1. NaTbF4 (I41/amd): r²SCAN shifted to the HSE06 gap refractive index extrapolated to infinite wavelength 1.47, optical dielectric constant 2.15, 589 nm refractive index 1.47, double refraction at long wavelengths 0.007, Δn at 589 nm 0.007, Abbe number V_d 100 [experiment: NaTbF4 (hexagonal, P-6): refractive index = 1.486 (in the basal plane)]
2. Mg8B5N10I (Imma, No. 74): r²SCAN shifted to the HSE06 gap refractive index extrapolated to infinite wavelength 1.81, optical dielectric constant 3.26, 589 nm refractive index 1.84, double refraction at long wavelengths 0.243, Δn at 589 nm 0.259, Abbe number V_d 34
3. CsMgScI6 (P312): r²SCAN+rVV10 shifted to the HSE06 gap refractive index extrapolated to infinite wavelength 1.91, optical dielectric constant 3.65, 589 nm refractive index 1.99, double refraction at long wavelengths 0.031, Δn at 589 nm 0.046, Abbe number V_d 15
4. C2H7NS (Cc): r²SCAN+rVV10 shifted to the HSE06 gap refractive index extrapolated to infinite wavelength 1.71, optical dielectric constant 2.92, 589 nm refractive index 1.74, double refraction at long wavelengths 0.020, Δn at 589 nm 0.021, Abbe number V_d 37
5. SnRb2Br3Cl (Immm, No. 71): r²SCAN+rVV10 shifted to the HSE06 gap refractive index extrapolated to infinite wavelength 2.06, optical dielectric constant 4.24, 589 nm refractive index 2.12, double refraction at long wavelengths 0.376, Δn at 589 nm 0.260, threshold energy for direct absorption of 1 per micrometer 1.58 eV
6. Ra2CrN3 (P-1): r²SCAN shifted to the HSE06 gap refractive index extrapolated to infinite wavelength 2.56, optical dielectric constant 6.56, 589 nm refractive index 2.81, double refraction at long wavelengths 0.373, Δn at 589 nm 0.531, threshold energy for direct absorption of 1 per micrometer 1.84 eV
7. AuAgCs4Sb2 (C2/m, No. 12): r²SCAN+rVV10 shifted to the HSE06 gap refractive index extrapolated to infinite wavelength 2.63, optical dielectric constant 6.94, 589 nm refractive index 3.64, double refraction at long wavelengths 0.495, Δn at 589 nm 1.560, threshold energy for direct absorption of 1 per micrometer 1.87 eV
8. MoCu3La4O12 (P21/m, No. 11): r²SCAN shifted to the HSE06 gap refractive index extrapolated to infinite wavelength 2.05, optical dielectric constant 4.19, 589 nm refractive index 2.13, double refraction at long wavelengths 0.038, Δn at 589 nm 0.062, Abbe number V_d 15
9. C4H4CdN4O6 (P21/c, No. 14): r²SCAN+rVV10 shifted to the HSE06 gap refractive index extrapolated to infinite wavelength 1.71, optical dielectric constant 2.92, 589 nm refractive index 1.74, double refraction at long wavelengths 0.141, Δn at 589 nm 0.152, Abbe number V_d 33
10. ThPbTl2S4 (P2/m, No. 10): r²SCAN+rVV10 shifted to the HSE06 gap refractive index extrapolated to infinite wavelength 2.81, optical dielectric constant 7.90, 589 nm refractive index 3.15, double refraction at long wavelengths 0.024, Δn at 589 nm 0.101, threshold energy for direct absorption of 1 per micrometer 2.25 eV
11. Fe3Cm(BO3)4 (R32, No. 155): r²SCAN+U shifted to the HSE06 gap refractive index extrapolated to infinite wavelength 1.96, optical dielectric constant 3.82, 589 nm refractive index 2.01, double refraction at long wavelengths 0.076, Δn at 589 nm 0.083, Abbe number V_d 22
12. EuLi2SiO4 (I-42m, No. 121): r²SCAN shifted to the HSE06 gap refractive index extrapolated to infinite wavelength 1.75, optical dielectric constant 3.05, 589 nm refractive index 1.78, double refraction at long wavelengths 0.007, Δn at 589 nm 0.004, Abbe number V_d 26